Calculated properties

compound & symmetry & system & theory & remark & result \\
\hline
OH⁻ attack on an AlCl₂(H₂O)-NHAl(OH)₂(H₂O) cluster representing AlN with Al–N bond rupture in aqueous medium & - & hydrolysis reaction, 3 additional explicit waters, etchant concentration 1 mol/L & ωB97M-V/SMD//B3LYP-D4 & this method missed its lab check; includes the metal's uptake of water; the metal may hold too few waters; forms with a further bridge, which can be much lower, were left out & E$_{elec}$(RC) rel. to isolated reactants -154.2 kJ/mol; ZPE-uncorrected electronic energy of the Al–N scission saddle point relative to the separated-reactant limit -97.8 kJ/mol; E$_{elec}$(PC) rel. to isolated reactants -196.7 kJ/mol \\
(2×1)-reconstructed Ge(100) surface with each dimer atom capped by a single Br & - & etch step (*Ge)GeBr3 + HBr(g) → *GeH + GeBr4(g) (HBr breaking the last Ge-Ge back bond; once the site has reacted with 2 HBr), 1.28 nm² supercell & RPBE//r2SCAN+rVV10 & not checked against measurements; includes the strain of a crowded layer; may include the relief of strain in an etched pit & relative energy of the separated products (separated reactants = 0) -2.61 eV; energy of the adsorbed products relative to the separated reactants -2.30 eV; desorption energy E$_{des}$ of the volatile product -0.31 eV \\
reaction Ni(CH2CHCH2)Cp(g) + 88/5 O3(g) → Ni(s) + 8 CO2(g) + 17/5 H2(g) + 88/5 O2(g) + 8/5 H2O(g) & - & - & RPBE//rev-vdW-DF2 & this method missed its lab check, putting depositions too far uphill & ΔE$_{el}$ for the reaction -62.08 eV; Gibbs free energy of reaction at 200 °C and 1 bar partial pressure of each gas -70.12 eV; Gibbs free energy of reaction at 300 °C and 1 bar partial pressure of each gas -71.75 eV; Gibbs free energy of reaction at 400 °C and 1 bar partial pressure of each gas -73.35 eV \\
F elimination from adsorbed SiF$_2$N(CH$_3$)$_2$ to adsorbed SiFN(CH$_3$)$_2$ on Si-terminated ZrSi$_2$(021) (lattice axes c < a < b) & - & - & harmonic transition-state theory on rev-vdW-DF2 & this method missed its lab check on barriers & log10 of the forward rate coefficient in s⁻¹ at 200 °C 0.2; log10 of the forward rate coefficient in s⁻¹ at 300 °C 2.3; log10 of the forward rate coefficient in s⁻¹ at 400 °C 3.8; log10 of the site-normalized backward rate constant in s⁻¹ at unit coverages, 300 °C 3.1 \\
elementary step SiH$_3$Cl* → SiH$_2$Cl* + H* on TaSi$_2$(10$\bar{1}$2) (Si termination) with N(CH$_3$)$_2$ pre-adsorbed at 3.9 per nm² & - & 1.53 nm² surface supercell & RPBE//rev-vdW-DF2 & not checked against measurements; a pose with a barely broken bond is lower; an adsorbed state may be short-lived; the surface itself rearranges; the layer rearranges into a higher form than its reference, and a lower one may exist & energy of reaction with all species adsorbed separately 0.17 eV \\
dissociation of adsorbed MoOCl into adsorbed MoO and Cl on Mo/Si-terminated tetragonal MoSi$_2$(110) & - & - & RPBE//rev-vdW-DF2 & this method puts whole depositions too far uphill & energy of reaction with all species adsorbed separately 1.22 eV \\
ligand redistribution Ta(CH$_3$)$_3$Cl$_2$(g) + SiCl(CH$_3$)$_3$(g) → Ta(CH$_3$)$_2$Cl$_3$(g) + Si(CH$_3$)$_4$(g) & - & - & CCSD(T)//ωB97X-D3(BJ) & not checked against measurements & heat of reaction ΔH at 298 K -42.9 kJ/mol \\
As$_2$Se$_3$ (amorphous) & - & reaction As-Se + HCl → As-Cl + H-Se of one molecule with one As-Se bond, attack on the As of an AsSe3 unit at one 2.42 Å bond chosen for a low saddle point, leaving Se shared by 2 As with a bridging angle of 105° & r2SCAN+rVV10 & a learned potential made the glass & zero-point energy correction to the pre-reaction complex energy (relative to the free gas and the empty glass) 0.03 eV \\
H_i defect in amorphous In-Al-Zn oxide, cation ratio In:Al:Zn = 3:1:2 & - & charge: -1, H–In bond: 1.74 Å, nearest O to H: 2.59 Å & DFT-r2SCAN & a learned potential made the glass; this method's wavenumbers just missed their lab check & highest harmonic wavenumber of H 1739 cm-1; Bader net charge on hydrogen -0.34 e \\
clean InAs(001)-β2(2×4) & - & reaction HCl(g) → Cl* + H* (dissociative adsorption) at the two atoms of one dimer (bare As and bare As), the dimer is a top one, 2.96 nm² cell & transition-state theory on rev-vdW-DF2//r2SCAN+rVV10 & r2SCAN+rVV10 missed its lab check on barriers & log₁₀ of the rate of crossing the barrier from the gas, per free site, in s⁻¹, at p = 1 Torr and T = 400 °C -1.2; log₁₀ of the rate of crossing the barrier from the gas, per free site, in s⁻¹, at p = 1 Torr and T = 550 °C -0.3; log₁₀ of the rate of crossing the barrier from the gas, per free site, in s⁻¹, at p = 1 Torr and T = 700 °C 0.3; log10 k$_{ads}$→TS (k in s⁻¹) at 400 °C 6.1; log10 k$_{ads}$→TS (k in s⁻¹) at 550 °C 7.2 \\
bare Pt(111) slab & - & surface Pt atom (bonded to 9 Pt, and to C of the adsorbate; 0.2 Å above the adsorbate-free surface's top heavy atom; one of 3 alike) beside intact adsorbed Mo(CO)6, surface coverage 0.94 nm⁻² & r2SCAN+rVV10 & at best metastable, as a reacted form is lower & minimum bond distance r$_{min}$(Pt–Pt) 2.76 Å; Pt-Pt bond length (max) 2.95 Å; length of the Pt-C bond to the adsorbed species 1.94 Å \\
initially clean Cu(111) surface with N at a coverage of 18.2 × 10¹⁴ cm⁻² & - & recoil ejection of N from the surface, momentum imparted along the outward normal to the topmost atom, N, held to the surface by 4 N-Cu bonds, 0.66 nm² surface cell at 0 K & PBEsol on r2SCAN geometries & the same calculation in r2SCAN missed its lab check on differences between elements' cohesive energies & ΔE for removal of neutral N to infinity (all atoms frozen) 6.38 eV \\
gallium at the (11$\bar{2}$1)[1$\bar{1}$00] symmetric tilt grain boundary in hcp ruthenium & - & 1 solute atom per 0.84 nm² & DFT-PBEsol & only its sign in r2SCAN was checked against measurements & change in Griffith work of interfacial separation per solute atom (Rice-Wang, negative if embrittling), solute kept at the site where cleavage finds it -1.49 eV \\
zinc-blende ZnTe & - & silicon incorporated on the zinc sublattice (SiZn), q = 0, Si displaced into an interstitial–vacancy-like geometry, n$_{def}$ = 1 × 10²⁰ cm⁻³, T = 300 K, BTE-RTA & PBEsol (partly with r2SCAN force constants) + T-matrix and Boltzmann transport & the same calculation in r2SCAN missed its lab check & phonon frequency at 50% cumulative lattice thermal conductivity 0.81 THz; phonon MFP at 50% thermal conductivity accumulation 400 nm \\
Si(110) surface with each topmost Si atom bonded to one H atom & - & etch step (*Si)SiF3 + HCl(g) → *SiH + SiClF3(g) (HCl breaking the last Si-Si back bond; once the site has reacted with 2 HF), 1.25 nm² supercell & transition-state theory on HSE06-D3(BJ)//r2SCAN+rVV10 with a ωB97M-V cluster correction & r2SCAN+rVV10 missed its lab check on barriers; a lower path may exist & base-10 logarithm of the reaction rate in s⁻¹ per unoccupied site, starting from the gaseous reactant at 1 Torr and 25 °C -44.2; base-10 logarithm of the reaction rate in s⁻¹ per unoccupied site, starting from the gaseous reactant at 1 Torr and 250 °C -24.1; base-10 logarithm of the reaction rate in s⁻¹ per unoccupied site, starting from the gaseous reactant at 1 Torr and 600 °C -13.3; log10 of the elementary-step rate constant in s⁻¹ from the adsorbed state at T = 25 °C -38.0; log10 of the elementary-step rate constant in s⁻¹ from the adsorbed state at T = 250 °C -17.0 \\
Si-N cleavage reaction in silicon nitride wet etching by aqueous HF$_2$⁻ (model cluster Si(OH)$_3$-NHSi(NH$_2$)$_3$) & - & 3 added explicit waters, c(etchant) = 1 mol/L, along the associative path & PBE0-D3(BJ)/SMD//B3LYP-D4 & this method missed its lab check & Gibbs free energy of association of the separated reactants into the reactant complex at 25 °C -8.8 kJ/mol; Gibbs free energy change at 25 °C from the separated reactants to transition state 1 (Si-F bond-forming step) 57.3 kJ/mol; ΔG$_{IM}$ relative to the sum of the isolated reactants (adduct intermediate, T = 25 °C) 0.2 kJ/mol; Gibbs free energy of the product complex relative to the separated reactants at 25 °C -31.4 kJ/mol \\
reaction Cu(hfac)2* → Cu(hfac)* + hfac* on Al/Cu-terminated θ-CuAl2(101) & - & hfac: hexafluoroacetylacetonate & harmonic transition-state theory on rev-vdW-DF2 & this method missed its lab check on barriers; the program warned about an electronic state; it probably has a faster way to split; no saddle was found on the path; further bonds break past the saddle & reactive sticking coefficient at 300 °C (log10) 0.0 \\
IrO2 & P42/mnm & Y on Ir's site, rich limits set by the pure elements or spontaneous vacancies, ignoring other compounds & optB86b-vdW on r2SCAN geometries & not checked against measurements & solution energy of Y under Ir-rich conditions, relative to bulk Y -5.76 eV; solution energy of Y under O-rich conditions, relative to bulk Y -8.60 eV \\
short-circuited Pt(111)/wurtzite AlN(0001)/Pt(111) capacitor & - & 8 cation planes thick, fcc Pt strained to fit the film, abrupt single-domain model, with 1/3 N removed and 1/3 O added for each outermost cation at its top interface, polarized toward the top interface & r2SCAN+rVV10 & not checked against measurements; an electrode reconstructed; an electrode reconstructed in the reference capacitor; includes any change in the interface's reconstruction & ΔE relative to the stoichiometric interface, N$_2$ and O$_2$ references at 0 K, uncorrected -3.21 eV per N replaced \\
α-cristobalite SiO$_2$(101) surface with 4.9 single silanol groups per nm² & - & band of the O-H stretch of weakly hydrogen-bonded OH bonded to Si (the higher in wavenumber of 2 such; 3 modes per cell) at the reacting site before the step O-H* + Hf(OiPr)4 → O-Hf(OiPr)3* + iPrOH, 1.6 nm² supercell & DFT-PBEsol & not checked against measurements & infrared band strength per cell for out-of-plane polarisation 4.0 km/mol \\
a free-standing (101) film of 5 cation layers cut from tetragonal (P42/nmc) Hf0.5Zr0.5O2 & - & indexed on a 3.6 × 3.6 × 5.2 Å cell, Hf and Zr in alternate planes, with 2 H2O taken up on each face per 45 Å² cell & r2SCAN+rVV10 & not checked against measurements; it may have no barrier to the lower form; sensitive to the arrangement of H; only metastable & mean bond length of OH with 3 nearest-neighbour cations at the face of higher vacuum energy 2.33 Å; mean q$_{Bader}$ of OH bound to 3 cations (face with higher E$_{vac}$) -0.69 e \\
bilayer of GaSe-type In2SeTe (Se-In-In-Te from the bottom) in AbbA CaaC stacking & - & anion positions in capital letters, lowest atomic plane first & optB86b-vdW & not checked against measurements; sensitive to the choice of valence shells & relative energy with respect to AbbA BccB stacking 6.47 meV per unit cell; perpendicular distance between facing atomic planes of neighbouring layers 3.137 Å \\
bare Ir(111) & - & ordered monolayer of the alkyne C10H18 (R-C≡CH → RCC* + ½ H2, R = octyl) & BEEF-vdW on rev-vdW-DF2 geometries & this kind of calculation missed its lab check & coverage Γ of lowest E per molecule (tested at 3.93, 4.49 and 5.24) 3.93 molecules/nm² \\
Si dangling bond (backed by two Si and one O) with Al in place of the Si near the interface of HfO2/SiO2 on Si(001) & - & at a depth of 0.5 Å in Si, measured from interface 4 between its lower (001) face and SiO$_2$ & TASK & one site in one model; shallow levels aren't counted & stable charge state throughout the Si band gap 0.00 e \\